[HSE06] A-lanthanum sesquioxide, complex formed by a germanium atom occupying a lanthanum lattice site and a germanium atom occupying a lanthanum lattice site, charge -1, spin 1/2, about C1 symmetry, nucleus: La with 7 O at 2.33 to 2.88 Å, 3.81 Å from the atom with the most spin (remark: this charge is never the stable one; the isotropic part lacks core polarization): principal ¹³⁹La hyperfine value (smallest in size) = 42.2 MHz, principal ¹³⁹La hyperfine value (middle in size) = 42.5 MHz, principal ¹³⁹La hyperfine value (largest in size) = 51.3 MHz